Simulation summary

Calculations on Zr6C2NS3 (C2/m, monoclinic) with r²SCAN yield a volume of 15 Å³/atom. Calculations on CsCl-type ZrRu with r²SCAN yield a reflectance (450 nm) of 48 %, a reflectance (550 nm) of 50 %, a reflectance (633 nm) of 54 % and a reflectance (650 nm) of 54 %. Calculations on CaMg2Ga (Cmcm) with r²SCAN yield a formation energy of -0.3 eV/atom. With r²SCAN, we obtain for Ba4AlIr2O10 (Cmc21, orthorhombic) a formation energy of -2.3 eV/atom.